At the DFT-PBEsol level, Si_Au⁰ in CoAuSi4 (C2/m, no. 12) (-0.8% biaxial strain in the (10-10) plane of the ordered structure, 24-atom supercell, referenced to the pure elements) (remark: doubtful: it includes the strain energy of another functional's geometry) shows a defect formation energy of 0.42 eV. At the DFT-PBE level, Vac_C⁰ in V3CN2 (P-3m1, no. 164) (pure-element reservoirs, 24-atom supercell) shows a defect formation energy of 0.00 eV. According to DFT-PBEsol, V_O⁰ (site 4 of 4) in HfSnGe2O8 (Cmm2, no. 35) (pure-element reservoirs, 24-atom supercell) has a defect formation energy of 4.13 eV. At the rev-vdW-DF2 level, V_C⁰ in YB2C2 (P4/mbm, no. 127) (pure-element reservoirs, 40-atom supercell) (remark: doubtful: it includes the strain energy of another functional's geometry) shows a defect formation energy of 3.44 eV. At the r²SCAN+D3(BJ) level, V_As⁰ in 2H-gallium arsenide (Ga-rich environment, 36 atoms per supercell) (remark: doubtful: it includes the strain energy of another functional's geometry) shows a defect formation energy of 2.89 eV. According to DFT-PBEsol, V_Mo⁰ in WMoC (P3m1, no. 156) (pure-element reservoirs, 27-atom supercell) has a defect formation energy of 2.78 eV. At the DFT-PBE level, Li_i⁰ in rock-salt strontium sulfide (S-rich environment, 32 atoms per supercell) shows a defect formation energy of 1.11 eV. According to PET-MAD-S 1.6 (machine-learned potential), a neutral Ge-on-Si antisite (site 7 of 7) in Ge3Si7 (Cm) (30-atom cell, Si-rich) has a defect formation energy of 0.00 eV.